Calculated properties

MgSiO3 post-perovskite (Cmcm)
functional: AM05
remark: doubtful: it includes the strain energy of another functional's geometry
formation energy from the elements: -2.65 eV/atom
experiment: MgSiO3 (enstatite, Pbca): formation enthalpy -1545.1 kJ/mol (298 K)

Ga2AlSb2As (Imm2, no. 44)
functional: DFT-PBEsol
v_L (polycrystal): 4.515 km/s
aggregate shear-wave velocity V_S: 2.586 km/s
Debye temperature from elastic wave velocities: 286.3 K